When an O atom (bonded to 2 Ga and 2 Zn; 3.45 Å from the defect) at interstitial H (charge -1; as a hydroxyl; nearest metals Zn at 2.3 Å, Zn at 2.4 Å, Ga at 2.6 Å, Ga at 2.6 Å and Ga at 2.9 Å) in amorphous Ga-Zn oxide (Ga:Zn = 1:2) is calculated with LAK on r2SCAN geometries (remark: such values missed their lab check; a learned potential made the glass; metals trap two of the electrons, and in HSE06 such forms are almost never as stable as charge +1; the sign means little, as η is near 1), the quadrupole coupling C_Q of ¹⁷O is 2.48 MHz.
When CF4/Cl/Si0.5Ge0.5(100)-(2×1) with 1 ML Cl, i.e. one Cl per surface dimer atom (molecular adsorption, coverage 0.82 nm⁻²) is calculated with rev-vdW-DF2//r2SCAN+rVV10 (remark: not checked against measurements; one random arrangement of the alloy), the adsorption energy (negative if bound) is -0.11 eV.
When P-for-S substitution in a freestanding 1T-phase HfS2 monolayer is calculated with r2SCAN+rVV10 (remark: not checked against measurements), the formation energy when neutral (from black P and α-S) is 3.11 eV.
When N on O's site next to a vacancy of Ga in beta-Ga2O3 (C2/m) (charge -1, spin 1/2, on the Ga site with 4 O at a mean 1.84 Å and the O site with 3 Ga at a mean 1.87 Å, about C1 symmetry, nucleus: Ga with 6 O at 1.89 to 2.14 Å, 4.28 Å from the atom with the most spin) is calculated with r2SCAN on HSE06 geometries (remark: this charge is never the stable one), the quadrupole coupling eQVzz/h of ⁶⁹Ga is 25.7 MHz and the net spin on the atom (in its Voronoi cell) is 0.002 electrons.